{"compound": "La2RuLi3", "space_group": "R-3m", "method": "SevenNet-0 (machine-learned potential)", "atomic volume [Å^3/atom]": 21.4}
{"compound": "rhombohedral ordered In0.5Ga0.5P", "space_group": "R3m, no. 160", "method": "LDA", "atomic volume [Å^3/atom]": 22.3}
{"compound": "rhombohedral Ba2MgRh intermetallic", "space_group": "R3m, no. 160", "method": "r²SCAN", "atomic volume [Å^3/atom]": 40.3}
{"compound": "monoclinic Au2HgSiS3Te", "space_group": "Cm, no. 8", "system": "+2.25% (001) biaxial strain", "method": "HSE06", "atomic volume [Å^3/atom]": 27.1}
{"compound": "rhombohedral Ti2ZnAl3 intermetallic", "space_group": "R-3m, no. 166", "method": "HSE06", "atomic volume [Å^3/atom]": 15.5}
{"compound": "orthorhombic Ti5Pt3 intermetallic", "space_group": "Cmmm, no. 65", "method": "HSE06", "atomic volume [Å^3/atom]": 15.7}
{"compound": "Y3ZnCu2", "space_group": "P4/mmm", "method": "r²SCAN", "atomic volume [Å^3/atom]": 21.4}
{"compound": "rhombohedral YAlCO", "space_group": "R-3m, no. 166", "method": "r²SCAN", "atomic volume [Å^3/atom]": 13.4}